Task: estimate the GGA-PBEsol result for the (100) surface of ZrO2 (space group P42/nmc) (5.4 Å film).
Answer: ionisation energy 4.74 eV

Task: estimate the GGA-PBEsol result for trigonal AlBNSb (space group #156).
Answer: mean density of states in a window of roughly ±0.2 eV centred on EF 0.106 states/eV per atom

Q: What does r²SCAN give for a neutral hydrogen monovacancy (V_H) (site 2 of 2) in hexagonal LaYH6O6 (space group #174) (28-site supercell)?
A: The computed maximum bandgap in the neighbourhood of the Fermi energy is 3.102 eV and the computed E_gap (HOMO-LUMO) is 1.105 eV.

Task: estimate the GGA-PBEsol result for a (100) slab of orthorhombic lithium silver fluoride (LiAgF2) (space group #31) (d_slab = 9.4 Å) (remark: doubtful: it includes the strain energy of another functional's geometry).
Answer: surface formation energy 0.44 J m⁻²